Simulation summary

At the RPBE//rev-vdW-DF2 level, the decomposition HCOOH* → HCO* + OH* at 1.3 (Cp) nm⁻² precoverage on Rh(111) (surface cell area 1.57 nm²) (remark: the clean surface's cell may differ in width) shows a ΔETS relative to the clean surface (gas-phase reference for both) of -0.04 eV.